Calculated properties

Cl substituting for O (4-fold site) in MgCuVO4 in Cmcm (1 in 16) was studied in optB88-vdW, where its net μ_spin per cell equals 0.997 Bohr magnetons and its max. atomic spin moment m_s equals 0.828 Bohr magnetons. Within r2SCAN+rVV10, a (010) slab of orthorhombic gersdorffite (NiAsS) (11.2 Å slab) is found to have a DOS within ~0.2 eV of E_F of 0.550 states/eV per atom. Within rVV10, P incorporated on the S sublattice (P_S) (site 2 of 8) in trigonal TiMo2VS8 in P3m1 (sublattice concentration 1/24) is found to have a DOS within ~0.4 eV of E_F of 0.272 states/eV per atom, a DOS spin polarization near E_F of -6.99 %, a net μ_spin per cell of 3.388 Bohr magnetons and a max. atomic spin moment m_s of 0.803 Bohr magnetons. Within sX-LDA, a (100)-oriented orthorhombic FrAuSe surface in Cmcm (14.6 Å slab) is found to have an electron affinity (EA) of 2.78 eV.